Calculated properties

crystal & symmetry & system & theory & remark & energy of formation [eV/atom] \\
\hline
CuBi2ScSe5 & P3m1 & - & PBE & doubtful: it includes the strain energy of another functional's geometry & -0.6 \\
Ru4GeSi & P-6m2 & - & AM05 & doubtful: it includes the strain energy of another functional's geometry & 0.0 \\
FeNiGeSi & P21 & - & PBE & - & -0.3 \\
GaInN2 & Pm & - & MS2 & doubtful: it includes the strain energy of another functional's geometry & 0.1 \\
ScGa2AlN4 & P-42m & - & LDA & - & -1.2 \\
ZrMoCS & P-6m2 & P-6m2 configuration, 0% heteroatomic pairs & PBE & doubtful: it includes the strain energy of another functional's geometry & -0.8 \\
PbMg4SeTe4 & R3m & - & LDA & - & -0.7 \\
Nb3InN4 & Pm-3m & - & PBEsol & - & -0.6 \\